{"compound": "La2TaN3", "space_group": "C2/c", "method": "r2SCAN", "worst-axis ρ_0λ [×10⁻¹⁶ Ω m²]": 155}
{"compound": "CaAs2", "space_group": "Cmcm, orthorhombic", "method": "r2SCAN", "worst-axis ρ_0λ [×10⁻¹⁶ Ω m²]": 282}
{"compound": "ScCu2Zn", "space_group": "P63/mmc", "method": "r2SCAN", "worst-axis ρ_0λ [×10⁻¹⁶ Ω m²]": 12.9}
{"compound": "Au6Pt2Mn", "space_group": "C2/m, monoclinic", "method": "r2SCAN", "worst-axis ρ_0λ [×10⁻¹⁶ Ω m²]": 17.2}
{"compound": "AuK7H5", "space_group": "Cmcm, orthorhombic", "method": "r²SCAN+rVV10", "worst-axis ρ_0λ [×10⁻¹⁶ Ω m²]": 460}
{"compound": "PdNiCo2", "space_group": "P4/nmm, tetragonal", "method": "r2SCAN", "worst-axis ρ_0λ [×10⁻¹⁶ Ω m²]": 14.7, "degree of transport spin polarisation [%]": 55}
{"compound": "Zn7Ni3", "space_group": "C2/m, monoclinic", "method": "r2SCAN", "worst-axis ρ_0λ [×10⁻¹⁶ Ω m²]": 10.2}
{"compound": "Na4Sc3US8", "space_group": "R-3m", "method": "r2SCAN", "worst-axis ρ_0λ [×10⁻¹⁶ Ω m²]": 672, "degree of transport spin polarisation [%]": 99}
{"compound": "UPS", "space_group": "P4/nmm, tetragonal", "method": "r2SCAN", "worst-axis ρ_0λ [×10⁻¹⁶ Ω m²]": 336, "degree of transport spin polarisation [%]": -79}
{"compound": "ZnRu3Ti4", "space_group": "Pmmm, orthorhombic", "method": "r2SCAN", "worst-axis ρ_0λ [×10⁻¹⁶ Ω m²]": 29.0}
{"compound": "CaPd8Zn4", "space_group": "I4/mmm", "method": "r2SCAN", "worst-axis ρ_0λ [×10⁻¹⁶ Ω m²]": 16.5}
{"compound": "Co2RbAs2", "space_group": "I4/mmm, tetragonal", "method": "r2SCAN", "worst-axis ρ_0λ [×10⁻¹⁶ Ω m²]": 139}
{"compound": "MgSrBa2", "space_group": "P4/mmm, tetragonal", "method": "r2SCAN", "worst-axis ρ_0λ [×10⁻¹⁶ Ω m²]": 42.0, "degree of transport spin polarisation [%]": -1}
{"compound": "In5PtLa", "space_group": "P4/mmm, tetragonal", "method": "r2SCAN", "worst-axis ρ_0λ [×10⁻¹⁶ Ω m²]": 19.8}
{"compound": "Pt5Ce", "space_group": "P6/mmm, hexagonal", "method": "r2SCAN", "worst-axis ρ_0λ [×10⁻¹⁶ Ω m²]": 14.3}
{"compound": "In9YLa2", "space_group": "P4/mmm, tetragonal", "method": "r2SCAN", "worst-axis ρ_0λ [×10⁻¹⁶ Ω m²]": 14.7}